Simulation summary

Task: estimate the r²SCAN result for a neutral O vacancy (Vac_O) (5-fold site) in trigonal K2BaMnV2O8 (No. 164) (28 atoms per supercell).
Answer: total spin moment per cell 10 μ_B and largest single-site spin moment (m_max) 4.294 μ_B

Task: estimate the AM05 result for a Si-for-P substitution (Si_P) in a sheet of RhPCl2 (on 1 of 9 sublattice sites).
Answer: total spin moment per cell 1 μ_B and largest single-site spin moment (m_max) 0.185 μ_B

Task: estimate the r²SCAN result for a neutral Cs vacancy (V_Cs) (next to 1 Br, 3 Cl and 2 H) in monoclinic Cs4HCl2Br (No. 10) (32 atoms per supercell).
Answer: total spin moment per cell 1 μ_B and largest single-site spin moment (m_max) 0.314 μ_B

Task: estimate the r²SCAN result for a neutral Pb antisite on the Se site (Pb_Se) (site 1 of 3) in trigonal Pb4Cd2Se5Te (No. 164) (36 atoms per supercell).
Answer: total spin moment per cell 0.000 μ_B and largest single-site spin moment (m_max) 0.000 μ_B

Task: estimate the TASK result for a Sn-for-Al substitution (Sn_Al) in L21 Co2FeAl (on 1 of 8 sublattice sites).
Answer: total spin moment per cell 42.11 μ_B and largest single-site spin moment (m_max) 3.100 μ_B

Task: estimate the HSE06 result for a Pt-for-Ir substitution (Pt_Ir) in tetragonal Rb3IrO4 (No. 139) (on 1 of 4 sublattice sites) (remark: doubtful: the cells may be in different spin or electronic states, so their differences needn't come from the stated change).
Answer: total spin moment per cell 3 μ_B

Task: estimate the r2SCAN+rVV10 result for the neutral Ca self-interstitial (Ca_i) in monoclinic Ca2VMnO7 (No. 8) (33 atoms per supercell).
Answer: total spin moment per cell 8 μ_B and largest single-site spin moment (m_max) 2.357 μ_B

Q: What does PBEsol give for Er substituting for La in hexagonal La2O3 (P-3m1) (1 in 18)?
A: The total spin moment per cell is 3 μ_B and the largest single-site spin moment (m_max) is 2.865 μ_B.

Task: estimate the r2SCAN+rVV10 result for a Pt-for-In substitution (Pt_In) in cubic InN (No. 216) (on 1 of 27 sublattice sites) (remark: doubtful: the run may have ended in a false, metastable or unconverged electronic or spin state).
Answer: total spin moment per cell 1 μ_B and largest single-site spin moment (m_max) 0.432 μ_B

Q: What does LDA give for a neutral Br antisite on the Pd site (Br_Pd) in tetragonal K5PdO2Br (No. 123) (36 atoms per supercell) (remark: doubtful)?
A: The total spin moment per cell is 0.000 μ_B and the largest single-site spin moment (m_max) is 0.000 μ_B.

Q: What does LDA give for a neutral Sn antisite on the Te site (Sn_Te) (5-fold site) in monoclinic Cs2PbSn2Te4 (No. 12) (27 atoms per supercell) (remark: doubtful: the moment doesn't fit the electron count, so bands are partly filled on this k-mesh)?
A: The total spin moment per cell is 1.151 μ_B and the largest single-site spin moment (m_max) is 0.486 μ_B.

Q: What does PBEsol+SOC give for a Lu-for-Eu substitution (Lu_Eu) (site 2 of 2) in monoclinic Eu2SiS4 (No. 11) (Lu doping level: 25%) (remark: doubtful)?
A: The total spin moment per cell is 20.57 μ_B, the largest single-site spin moment (m_max) is 6.565 μ_B and the magnitude of the largest atomic orbital magnetic moment is 0.303 μ_B.

Q: What does PBEsol give for a neutral Fr vacancy (V_Fr) in trigonal FrRb2Br3 (No. 164) (24 atoms per supercell)?
A: The total spin moment per cell is 0.980 μ_B and the largest single-site spin moment (m_max) is 0.081 μ_B.

Q: What does PBEsol give for a Na-for-Ba substitution (Na_Ba) (site 1 of 2) in rhombohedral KBa2TlI6 (No. 146) (on 1 of 8 sublattice sites)?
A: The total spin moment per cell is 1 μ_B and the largest single-site spin moment (m_max) is 0.216 μ_B.

Task: estimate the PBEsol result for Te substituting for Ag in AgC2N3 (Pnma) (1 in 8) (remark: doubtful).
Answer: total spin moment per cell 1 μ_B

Q: What does PBEsol+U give for Ag substituting for Sn in CaSnO3 (R-3) (1 in 6)?
A: The total spin moment per cell is 1 μ_B and the largest single-site spin moment (m_max) is 0.263 μ_B.

Q: What does r²SCAN give for As substituting for S (site 1 of 4) in HgZn5S4Se2 (P3m1) (1 in 16) (remark: doubtful: the moment doesn't fit the electron count, so bands are partly filled on this k-mesh)?
A: The total spin moment per cell is 0.556 μ_B and the largest single-site spin moment (m_max) is 0.128 μ_B.

Task: estimate the r2SCAN+rVV10 result for a Br-for-Fe substitution (Br_Fe) in rhombohedral LiLa2FeO6 (No. 148) (on 1 of 4 sublattice sites) (remark: not the ground state).
Answer: total spin moment per cell 9 μ_B and largest single-site spin moment (m_max) 2.447 μ_B

Task: estimate the r2SCAN+D3(BJ) result for a vanadium-for-Hf substitution (site 2 of 3) in trigonal Hf3ZrS5Se3 (No. 156) (on 1 of 9 sublattice sites) (remark: doubtful: the moment doesn't fit the electron count, so bands are partly filled on this k-mesh).
Answer: total spin moment per cell 1.224 μ_B and largest single-site spin moment (m_max) 1.362 μ_B

Task: estimate the PBEsol result for a Rh-for-Sn substitution (Rh_Sn) in orthorhombic Ca2SnO4 (No. 55) (on 1 of 4 sublattice sites).
Answer: total spin moment per cell 1 μ_B and largest single-site spin moment (m_max) 0.555 μ_B

Q: What does r²SCAN give for a P-for-O substitution (P_O) (site 2 of 3) in triclinic ScAu3O6 (No. 2) (P doping level: 8.33%)?
A: The total spin moment per cell is 1 μ_B and the largest single-site spin moment (m_max) is 0.426 μ_B.

Task: estimate the PBEsol result for a neutral Ni antisite on the Br site (Ni_Br) in tetragonal CsNiC2N2Br (No. 139) (28 atoms per supercell) (remark: doubtful: the moment doesn't fit the electron count, so bands are partly filled on this k-mesh).
Answer: total spin moment per cell 4.111 μ_B and largest single-site spin moment (m_max) 1.375 μ_B

Q: What does HSE06 give for a Fe-for-Nb substitution (Fe_Nb) in hexagonal Nb3S4 (No. 176) (Fe doping level: 16.7%)?
A: The total spin moment per cell is 2.403 μ_B and the largest single-site spin moment (m_max) is 3.329 μ_B.

Task: estimate the r²SCAN result for a neutral Mg vacancy (V_Mg) in rhombohedral Mg2CrCo3S8 (No. 166) (28 atoms per supercell) (remark: not the ground state).
Answer: total spin moment per cell 4 μ_B and largest single-site spin moment (m_max) 2.811 μ_B